DFT results

With HSE06, we obtain for rhombohedral AgInS2 (silver indium sulfide) [R-3m] (at p = 8 GPa) a theoretical energy gap of 0.8 eV. In experiments on AgInS2 (chalcopyrite, I-42d) at ambient pressure, the band gap is 1.87 eV (direct).
Calculations on orthorhombic Cs-K-Zn-Pb compound CsKZnPb [Ama2] with HSE06 yield a theoretical energy gap of 0.5 eV.
With HSE12, we obtain for rhombohedral hafnium zirconium nitride Hf2ZrN2 [R3m] a theoretical energy gap of 0.0 eV.
With HSE06+D3(BJ), we obtain for monoclinic ZrSnSSe3 [Cm] (biaxially strained by +0.8% in the (100) plane) (remark: doubtful) a theoretical energy gap of 0.3 eV.
Calculations on orthorhombic GaS (gallium(II) sulfide) [Cmcm] with LDA yield a theoretical energy gap of 1.4 eV. Experimentally, GaS (phase not stated) has a band gap of 2.5 eV (indirect, bulk).
Calculations on monoclinic iron bismuth fluoride FeBi2F8 [C2/m] (biaxially strained by +0.5% in the (001) plane) with r2SCAN0 yield a theoretical energy gap of 4.2 eV.
Calculations on tetragonal CuAlOSe [P4/nmm] (at p = 2 GPa) with HSE03 yield a theoretical energy gap of 0.0 eV.
With r2SCANh, we obtain for tetragonal lead zirconium nitride PbZrN2 [I-42d] (in the BaZrN2 lattice) a theoretical energy gap of 1.5 eV.
Calculations on monoclinic C4H3N3 [Pc] with DD-r2SCANH yield a theoretical energy gap of 7.3 eV.
With WC, we obtain for cubic Cr-Mn-Ir compound CrMn2Ir [Fm-3m] (remark: doubtful) a theoretical energy gap of 0.0 eV.
With PBEsol+SOC, we obtain for cubic CmPd3 [Pm-3m] a theoretical energy gap of 0.0 eV.
With PBEsol, we obtain for orthorhombic ordered InP0.25As0.25Sb0.5 [Aem2] (at p = 0.5 GPa) a theoretical energy gap of 0.0 eV.